First-principles data

When an O atom (bonded to 3 In and 1 Ga; 3.60 Å from the defect) at interstitial H (charge -1; as a hydroxyl; nearest metals Zn at 2.4 Å, In at 2.7 Å, In at 3.1 Å, Ga at 3.1 Å and Ga at 3.2 Å) in amorphous InGaZnO_x (In/Ga/Zn molar ratio 4/1/1) is calculated with r2SCAN meta-GGA (remark: such values missed their lab check; a learned potential made the glass; it may ionize in a larger cell; metals trap two of the electrons, and in HSE06 such forms are almost never as stable as charge +1; includes a lasting rearrangement of the glass), the ¹⁷O NMR quadrupolar coupling parameter C_Q is -2.67 MHz and the EFG asymmetry parameter η is 0.53. When an O atom (bonded to 1 In and 3 Zn; 2.95 Å from the defect) at interstitial H (charge -1; as H on metal; nearest metals Zn at 1.6 Å, In at 2.0 Å, In at 2.7 Å, Zn at 2.7 Å and Zn at 2.8 Å) in amorphous indium zinc oxide with an atomic In:Zn ratio of 1:1 is calculated with LAK on r2SCAN geometries (remark: such values missed their lab check; a learned potential made the glass; usually not the lowest form at this charge; includes a lasting rearrangement of the glass), the ¹⁷O NMR quadrupolar coupling parameter C_Q is -1.51 MHz. We ran r2SCAN meta-GGA on an O atom (bonded to 3 In and 1 Ga; 3.21 Å from the defect) at an O vacancy (charge +2; the missing O was bonded to 2 In and 1 Ga; nearest metals In at 2.0 Å, Ga at 2.1 Å, Ga at 2.5 Å, In at 2.7 Å and Ga at 3.3 Å) in melt-quenched amorphous InGaZnO4 (quench rate 3 K/ps) (remark: such values missed their lab check; a learned potential made the glass; the sign means little, as η is near 1) and found that its ¹⁷O NMR quadrupolar coupling parameter C_Q is -1.64 MHz and its EFG asymmetry parameter η is 0.92. When an O atom (bonded to 1 In, 1 Ga and 1 Zn; 3.01 Å from the defect) at an O vacancy holding one H (charge -1; as H on metal; the missing O was bonded to 4 In; nearest metals In at 1.8 Å, In at 1.9 Å, In at 2.1 Å, In at 2.8 Å and Ga at 3.7 Å) in amorphous InGaZnO_x (In/Ga/Zn molar ratio 5/1/3) is calculated with r2SCAN meta-GGA (remark: such values missed their lab check; a learned potential made the glass; it may ionize in a larger cell; metals trap two of the electrons, and in HSE06 such forms are almost never as stable as charge +1), the ¹⁷O NMR quadrupolar coupling parameter C_Q is -5.23 MHz and the EFG asymmetry parameter η is 0.85. When an O atom (neighbours Zn at 1.87 Å (which has 4 O), Zn at 2.06 Å (4 O), In at 2.17 Å (6 O), Zn at 2.18 Å (4 O); 2.55 Å from the defect) at interstitial H (charge -1; as H on metal; nearest metals Zn at 1.6 Å, Zn at 1.7 Å, In at 2.8 Å, Zn at 2.8 Å and Zn at 3.3 Å) in amorphous indium zinc oxide with an atomic In:Zn ratio of 1:2 is calculated with HSE06 on r2SCAN geometries (remark: such values missed their lab check; a learned potential made the glass; usually not the lowest form at this charge), the ¹⁷O NMR quadrupolar coupling parameter C_Q is 4.94 MHz and the EFG asymmetry parameter η is 0.62. When an O atom (bonded to 1 In and 3 Zn; 3.63 Å from the defect) at interstitial H (charge -1; as H on metal; nearest metals Zn at 1.6 Å, Zn at 1.7 Å, In at 3.0 Å, Zn at 3.0 Å and In at 3.1 Å) in amorphous indium zinc oxide with an atomic In:Zn ratio of 1:3 is calculated with r2SCAN meta-GGA (remark: such values missed their lab check; a learned potential made the glass; the structure isn't a minimum in HSE06; usually not the lowest form at this charge), the ¹⁷O NMR quadrupolar coupling parameter C_Q is 1.72 MHz and the EFG asymmetry parameter η is 0.82. We ran r2SCAN with semicore states on an O atom (bonded to 3 Ga at 1.87 to 2.03 Å) in amorphous indium gallium oxide with an atomic In:Ga ratio of 1:5 (defect-free, melt-quenched sample 8) (remark: such values missed their lab check; a learned potential made the glass) and found that its ¹⁷O NMR quadrupolar coupling parameter C_Q is 3.10 MHz. When an O atom (bonded to 3 In and 1 Ga at 1.89 to 2.33 Å) in amorphous In-Ga oxide (In:Ga = 3:1) (defect-free, quenched sample 7) is calculated with LAK on r2SCAN geometries (remark: such values missed their lab check; a learned potential made the glass), the ¹⁷O NMR quadrupolar coupling parameter C_Q is -3.12 MHz.